We ran r2SCAN+SOC on the (010) surface of W2Ga2Al7 (C2/m) (12.2 Å film) and found that its surface energy σ is 1.41 J/m².
We ran HISS on the (11-20) face of Sn3Ge4C (#156) (10.1 Å thick film) (remark: doubtful: it includes the strain energy of another functional's geometry) and found that its surface energy σ is 0.70 J/m².
When the (11-20) face of Sc4InC2S (#187) (8.4 Å thick film) is calculated with PET-OMat-S (machine-learned potential), the surface energy σ is 1.40 J/m².
When the (010) surface of Mo2N3 (Cm) (12.8 Å film) is calculated with optB88-vdW (remark: doubtful: it includes the strain energy of another functional's geometry), the surface energy σ is 2.55 J/m².
We ran HSE06 on the (1 1 0) face of Rh5NiAl4 (#123) (6.3 Å thick film) (remark: doubtful: it includes the strain energy of another functional's geometry) and found that its surface energy σ is 2.06 J/m².
We ran HSE06 on the (1 0 0) face of tricobalt boride (#62) (12.7 Å thick film) (remark: doubtful: it includes the strain energy of another functional's geometry) and found that its surface energy σ is 2.05 J/m².
We ran N12 on the (100) surface of Rh2Sb (Pnma) (5.7 Å film) (remark: doubtful: it includes the strain energy of another functional's geometry) and found that its surface energy σ is 1.18 J/m².
When the (0 1 0) face of AgInHfS3 (#63) (7.5 Å thick film) is calculated with PET-OMat-S (machine-learned potential), the surface energy σ is 0.17 J/m².
When the (010) surface of Zr2O (Pnnm) (8.5 Å film) is calculated with r2SCAN+D3(BJ)-ATM, the surface energy σ is 2.74 J/m².
We ran PBEsol on the (1 1 0) face of K3NbO2S2 (#42) (13.7 Å thick film) and found that its surface energy σ is 0.26 J/m².
We ran HSE06 on the (1 0 0) face of FeCoPt4Ni2 (#139) (7.6 Å thick film) (remark: doubtful: it includes the strain energy of another functional's geometry) and found that its surface energy σ is 1.97 J/m².
We ran EAM (force field) on the (1 1 0) face of Ta3Mo8 (#12) (8.3 Å thick film) and found that its surface energy σ is 2.60 J/m².
We ran HSE03 on the (1 0 1) face of V2MoAu (#129) (9.0 Å thick film) (remark: doubtful: it includes the strain energy of another functional's geometry) and found that its surface energy σ is 2.49 J/m².
We ran r2SCAN+D3(BJ)-ATM+SOC on the (100) surface of V5Ge (Cmmm) (10.3 Å film) and found that its surface energy σ is 2.84 J/m².
We ran PBEsol on the (1 0 0) face of Gd2S3-type scandium sesquioxide (#62) (11.2 Å thick film) and found that its surface energy σ is 0.74 J/m².
We ran HSE06 on the (1 0 0) face of BaPdP (#109) (6.6 Å thick film) (remark: doubtful: it includes the strain energy of another functional's geometry) and found that its surface energy σ is 0.87 J/m².
When the (1 1 0) face of Ti3Au5 (#123) (12.0 Å thick film) is calculated with GAM (remark: doubtful: it includes the strain energy of another functional's geometry), the surface energy σ is 1.12 J/m².
When the (110) surface of TiNi4 (I4/m) (11.9 Å film) is calculated with MEAM (force field), the surface energy σ is 2.14 J/m².
When the (100) surface of Sr2CoTcO6 (I4/m) (5.5 Å film) is calculated with HSE06 (remark: not the ground state; doubtful: it includes the strain energy of another functional's geometry), the surface energy σ is 0.67 J/m².
We ran HSE06 on the (110) surface of Rh4Pt5Zn (P4/mmm) (3.9 Å film) (remark: doubtful: it includes the strain energy of another functional's geometry) and found that its surface energy σ is 2.22 J/m².
When the (1 0 0) face of LaPdCuSn2 (#11) (9.1 Å thick film) is calculated with LDA (remark: doubtful: it includes the strain energy of another functional's geometry), the surface energy σ is 1.21 J/m².
We ran r2SCAN on the (10-10) face of Ti3Rh4Au (#166) (5.0 Å thick film) and found that its surface energy σ is 2.00 J/m².
We ran r2SCAN+rVV10 on the (10-10) face of ZrNiAuAl (#164) (14.7 Å thick film) and found that its surface energy σ is 2.42 J/m².
When the (1 1 0) face of Cd2SPo (#122) (8.9 Å thick film) is calculated with revTPSS (remark: doubtful: it includes the strain energy of another functional's geometry), the surface energy σ is 0.22 J/m².